PBEsol on HSE06 geometries gives Au_i in diamond cubic silicon (charge 0, spin 1/2, about Td symmetry, nucleus: Si with 4 Si at 2.36 Å, 4.7 Å from the atom with the most spin, mean of 4 alike) (remark: this charge is never the stable one; probably depends on the cell's size) a net spin on the atom (in its Voronoi cell) of 0.004 electrons.
DFT-HSE06 predicts that P_Si-V_Si in zinc blende Si0.5Ge0.5 (an ordered alloy, charge 0, spin 1/2, about C1 symmetry, nucleus: Ge with 3 Si at 2.40 to 2.41 Å, with the most spin) (remark: the ground state is unsure) has a net spin on the atom (in its Voronoi cell) of 0.413 electrons, a net s spin on the atom (in its PAW sphere) of 0.054 electrons, a net p spin on the atom (in its PAW sphere) of 0.187 electrons and a net d spin on the atom (in its PAW sphere) of -0.001 electrons.
DFT-HSE06 predicts that As_Si-O_i in α-quartz silica in P3221 (charge 0, spin 1/2, about C1 symmetry, nucleus: Si with 4 O at 1.61 to 1.62 Å, 3.02 Å from the atom with the most spin) has a net spin on the atom (in its Voronoi cell) of 0.000 electrons.
r²SCAN on HSE06 geometries predicts that B on Si's site in 3C-SiC in F-43m (3C polytype, charge 0, spin 1/2, about C3v symmetry, nucleus: C with 4 Si at 1.89 to 1.90 Å, 2.96 Å from the atom with the most spin, mean of 3 alike) has a net spin on the atom (in its Voronoi cell) of 0.046 electrons.
r²SCAN on HSE06 geometries predicts that Cu_In in cubic indium oxide (charge 0, spin 1, on the In site with 6 O at a mean 2.18 Å, about S6 symmetry, nucleus: Cu with 6 O at 2.05 to 2.06 Å, part of the defect and with the most spin) has a net spin on the atom (in its Voronoi cell) of 0.964 electrons.
DD-PBE0 on HSE06 geometries gives a vacancy of Si in beta-Si3N4 in P63/m (charge -1, spin 1/2, about C1 symmetry, nucleus: Si with 4 N at 1.69 to 1.75 Å, 1.69 Å from the atom with the most spin) a net spin on the atom (in its Voronoi cell) of 0.000 electrons.
r²SCAN on HSE06 geometries gives C on Al's site next to N on O's site in alpha-Al2O3 in R-3c (charge -1, spin 1/2, about C1 symmetry, nucleus: Al with 5 O at 1.87 to 1.99 Å and 1 N at 2.01 Å, 2.87 Å from the atom with the most spin) (remark: this charge is never the stable one) a net spin on the atom (in its Voronoi cell) of 0.013 electrons.
PBEsol on HSE06 geometries predicts that C on O's site next to a vacancy of O in monoclinic ZrO2 in P21/c (charge -1, spin 1/2, on the O site with 4 Zr at a mean 2.21 Å and the O site with 3 Zr at a mean 2.09 Å, about C1 symmetry, nucleus: Zr with 5 O at 2.11 to 2.20 Å and 1 C at 2.12 Å, 4.15 Å from the atom with the most spin) has a net spin on the atom (in its Voronoi cell) of 0.160 electrons.
r²SCAN on HSE06 geometries predicts that F_C in carbon in Fd-3m (charge -2, spin 1/2, about Cs symmetry, nucleus: C with 4 C at 1.53 to 1.55 Å, 2.33 Å from the atom with the most spin, mean of 2 alike) has a net spin on the atom (in its Voronoi cell) of 0.027 electrons.
DFT-HSE06 gives interstitial N in zinc-blende GaAs in F-43m (charge 0, spin 1/2, about C2v symmetry, nucleus: Ga with 1 N at 1.92 Å and 3 As at 2.42 to 2.56 Å, 3.01 Å from the atom with the most spin, mean of 2 alike) a net spin on the atom (in its Voronoi cell) of 0.013 electrons, a net s spin on the atom (in its PAW sphere) of 0.009 electrons, a net p spin on the atom (in its PAW sphere) of 0.007 electrons and a net d spin on the atom (in its PAW sphere) of 0.008 electrons.
PBEsol on HSE06 geometries gives N_O-V_La in A-lanthanum oxide (charge +1, spin 1/2, on the O site with 4 La at a mean 2.39 Å, about C1 symmetry, nucleus: La with 7 O at 2.30 to 2.78 Å, 3.73 Å from the atom with the most spin) a net spin on the atom (in its Voronoi cell) of 0.010 electrons.
DFT-HSE06 gives Ge_Si in sinoite (disilicon dinitride oxide) (charge -1, spin 1/2, about C1 symmetry, nucleus: Si with 1 O at 1.63 Å and 3 N at 1.69 to 1.74 Å, 3.1 Å from the atom with the most spin) (remark: this charge is never the stable one) a net spin on the atom (in its Voronoi cell) of 0.008 electrons, a net s spin on the atom (in its PAW sphere) of 0.001 electrons, a net p spin on the atom (in its PAW sphere) of 0.003 electrons and a net d spin on the atom (in its PAW sphere) of 0.002 electrons.
DFT-HSE06 predicts that Cu_Hf in monoclinic hafnium oxide (charge +1, spin 1, about C1 symmetry, nucleus: Cu with 4 O at 1.80 to 1.84 Å, part of the defect, 1.84 Å from the atom with the most spin) (remark: a lower, rearranged state exists; the ground state is unsure) has a net spin on the atom (in its Voronoi cell) of 0.004 electrons, a net s spin on the atom (in its PAW sphere) of -0.004 electrons, a net p spin on the atom (in its PAW sphere) of -0.004 electrons and a net d spin on the atom (in its PAW sphere) of 0.014 electrons.
r²SCAN on HSE06 geometries gives H_i in ordered Hf0.5Zr0.5O2 in Pc (polar orthorhombic phase, Hf and Zr in alternate (001) planes, charge 0, spin 1/2, about C1 symmetry, nucleus: Zr with 7 O at 2.03 to 2.29 Å, 3.55 Å from the atom with the most spin) (remark: this charge is never the stable one) a net spin on the atom (in its Voronoi cell) of 0.009 electrons.
r²SCAN on HSE06 geometries predicts that Ge_N in wurtzite aluminum nitride in P63mc (charge +1, spin 1, about Cs symmetry, nucleus: Al with 4 N at 1.86 to 1.93 Å, 4.71 Å from the atom with the most spin, mean of 2 alike) has a net spin on the atom (in its Voronoi cell) of 0.009 electrons.
PBEsol on HSE06 geometries gives N_O in beta-gallium oxide in C2/m (charge 0, spin 1/2, on the O site with 3 Ga at a mean 1.87 Å, about Cs symmetry, nucleus: Ga with 4 O at 1.83 to 1.86 Å, 3.39 Å from the atom with the most spin, mean of 2 alike) a net spin on the atom (in its Voronoi cell) of -0.001 electrons.